First-principles data

[LAK on r²SCAN geometries] InGaZnO4 in the amorphous phase, Ga atom (bonded to 5 O; to 4 O without the defect; 3.21 Å from the defect) at an O vacancy holding one H (charge -1; as H on metal; the missing O was bonded to 1 In, 1 Ga and 1 Zn; nearest metals In at 1.5 Å, Ga at 1.6 Å, Ga at 2.6 Å, Ga at 3.5 Å and Ga at 3.6 Å) (remark: such values missed their lab check; a learned potential made the glass; the structure isn't a minimum in HSE06; metals trap two of the electrons, and in HSE06 such forms are almost never as stable as charge +1): quadrupole coupling C_Q of ⁷¹Ga = 12.7 MHz